Computed values

stannite ZnCu₂SiTe₄ (I4̄2m), uniaxial [110] strain of +3% by optB88-vdW => computed smallest direct gap 0.146 eV; vs lab value: unstrained ZnCu2SiTe4 (stannite, I-42m): band gap 1.47 eV (300 K, direct)
tetragonal In₂Ca₃O₆ (I4/mmm), constrained to the Sr₃In₂O₆ lattice by DFT (r2SCAN) => computed smallest direct gap 2.245 eV
trigonal Ga₂In₅BN₈ (P3m1) by DFT (r2SCAN) (remark: doubtful: the gap is so narrow that the bands may be crossed or inverted) => computed smallest direct gap 0.105 eV
MgPb3S3Se (R3m), +3% biaxial strain in the (0001) plane by hybrid DFT (HSE06) => computed smallest direct gap 1.085 eV, median energy of optical excitations 3.762 eV